| crystal | space group | case | theory | Seebeck coefficient S of the paramagnetic phase at T = 600 K from DMFT [μV K⁻¹] |
|---|---|---|---|---|
| Zr7MnCo12ZnInSn6 | F-43m | double counting: fixed, bands: r2scan, kelvin: 600 | r2SCAN+DMFT at 600 K with a fixed double counting, paramagnetic, with an assumed rate for phonons | -70 |